DFT results

According to r2SCAN meta-GGA, orthorhombic NbSb in Cmcm, #63 has a largest local moment of 1.02 μB, a saturation magnetic polarisation Js of 0.00 T, a spin polarization ratio at the Fermi energy (absolute value) of 0.0 % and an energy advantage of parallel spin alignment over the best alternative arrangement of -87 meV per magnetic atom. At the r2SCAN meta-GGA level, cubic CdCoLa4 in F-43m, #216 shows an E_form of -0.2 eV/atom. According to r2SCAN meta-GGA, trigonal Cs3As5O9 in P31m, #157 has an E_form of -1.5 eV/atom. At the r2SCAN meta-GGA level, LiEuSb in P-6m2 shows a total magnetic moment per atom of 2.3 μ_B/atom. According to r2SCAN meta-GGA, trigonal PdAsPO6 in P312, #149 has a total magnetic moment per atom of 0.0 μ_B/atom. According to r2SCAN meta-GGA, CsHf2Se6 in Immm has a total magnetic moment per atom of 0.0 μ_B/atom. According to r²SCAN+rVV10, orthorhombic LiRb2Cl3 in Cmcm, #63 has an E_form of -2.2 eV/atom. At the r2SCAN meta-GGA level, YAu2Ga2 in I4/mmm shows a G-modulus of 28 GPa and an E of 78 GPa. According to DFT (PBEsol), tetragonal Ti5Te4 in I4/m, #87 has a total magnetic moment per atom of 0.0 μ_B/atom. At the r2SCAN meta-GGA level, UOs2BeSi in P4/nmm shows an E_form of -0.4 eV/atom. At the PBEsol, Reuss's bound at 300 K level, hexagonal Ti2HfB6 in P6/mmm, #191 shows a PBEsol Reuss bulk modulus KR at 300 K of 252 GPa. According to DFT-LDA, Rb2SrHfO4 in P2/c (compare: mixture) has a calculated Eg (LDA) of 3.47 eV.